Computed values

When CrO2 (P42/mnm) is measured, the saturation magnetisation is 0.647 T (298 K). Calculations on chromium dioxide (CrO2) in No. 62 with r2SCAN yield a largest atomic magnetic moment of 1.80 μ_B, a μ_0M_s of 0.75 T and an energy of the lowest non-ferromagnetic order relative to the ferromagnetic state of 54 meV per magnetic atom.
With r2SCAN, we obtain for Zr6FeGa2 in No. 189 an absolute ratio of negative- to positive-Grüneisen mode contributions to thermal expansion at 300 K, calculated with r²SCAN of 0.00 % and an αV/3 at 300 K (r2SCAN, full QHA) of 11.0 ppm/K.
Calculations on Ba8AgGa2 in No. 12 with r2SCAN+rVV10 yield a theoretical bandgap energy of 0.0 eV.
In the lab, HfO2 (phase not stated) shows a refractive index of 1.95 (infrared). Calculations on polar orthorhombic hafnium oxide in No. 29 (gap: G0W0, wavelength: 532, thickness: 500) with an independent-particle absorption spectrum (r2SCAN, shifted to G0W0's gap) yield a theoretical optical absorption edge minus bandgap of 0.35 eV, a n at 532 nm of 2.10 and a birefringence at 532 nm of 0.050.
Calculations on tantalum tetraiodide (TaI4) in No. 12 with HSE06+D3 yield a ΔHf of -0.5 eV/atom.
Calculations on ordered CuIn0.5Ga0.5S2 in No. 121 with r2SCAN yield a ΔHf of -0.7 eV/atom.
With HSE06, we obtain for Mn5O8 in No. 12 a theoretical Eg^dir of 2.26 eV.
Calculations on Ti2Cu3 in No. 129 with r2SCAN+rVV10 yield an Ep,mid/Ep,max of the three principal plasma energies of 1, a solar-weighted absorptance of a planar surface of 46 %, a visible light transmittance of a film 10 nm thick of 21 %, a negative of the ratio of the real to the imaginary part of the permittivity at 1550 nm of 0.00, a R(1550 nm) of 55 % and a 1550 nm reflectivity contrast between light polarizations of 4 points.